TiNiIn5 [P4/mmm, No. 123] by r2SCAN -> density of states within about 0.2 eV of the Fermi level 0.559 states/eV per atom
Mo2H [C2/m, No. 12], on the lattice of V2H by PBEsol -> density of states within about 0.2 eV of the Fermi level 0.674 states/eV per atom, mean Fermi velocity 5.381 10⁵ m/s, Drude plasma energy (mean over directions) 8.273 eV, resistivity times mean free path, ρλ (mean over directions) 4.611 10⁻¹⁶ Ω m²